When Mo2CrTaP4 in Pmm2, no. 25 is calculated with PET-OMat-S (machine-learned potential), the min. optical phonon freq. at Γ (imag. as negative) is 82.65 cm-1.

When a sheet of MoW2S6 (in-plane uniaxial ε = +2.4%, ⊥ shortest lattice translation) is calculated with HSE06@PBE, the calculated minimum vertical band gap is 2.318 eV.

We ran PW91 on GaCl2 in Pnna, no. 52 and found that its calculated minimum vertical band gap is 3.517 eV.

We ran PBE on diamond-cubic Ge (remark: without LO-TO splitting) and found that its maximum zone-center phonon frequency (no LO-TO splitting) is 275 cm-1. Experiment gives Ge (Fd-3m) a highest zone-centre phonon of 300.6 cm⁻¹ (diamond, Raman).

When NiAs-type SnCu in P63/mmc (-4.5% uniaxial strain along [0001]) is calculated with LDA (remark: doubtful), the elastic strain energy is 20.60 meV atom⁻¹.

When Bi2Sb in C2/m, no. 12 is calculated with rev-vdW-DF2 (remark: doubtful), the electronic density of states near the Fermi level (within about 0.2 eV) is 0.096 states/eV per atom.

When SnZrBa2O6 in P4/mmm, no. 123 is calculated with rSCAN, the average electron effective mass is 0.32 m0.

When MgCaS2 in P4/mmm, no. 123 is calculated with HSE06, the calculated minimum vertical band gap is 3.249 eV.